| compound | symmetry | system | functional | result |
|---|---|---|---|---|
| GaAlNP | Cm | S substituting for P (site 2 of 3), 1 in 9 | r2SCAN | lattice parameter a 13.13 Å; b-axis lattice constant 3.503 Å; c 8.225 Å; average nearest-neighbor distance at the 4-coordinate dopant site 2.341 Å; change in cell volume per atom 0.326 % |
| Ti2TaW2N5 | P3m1 | S substituting for N (next to 3 Ta and 3 Ti), 1 in 20 | r2SCAN | lattice parameter a 2.912 Å; c 14.10 Å; average nearest-neighbor distance at the 6-coordinate dopant site 2.312 Å; change in cell volume per atom 2.343 % |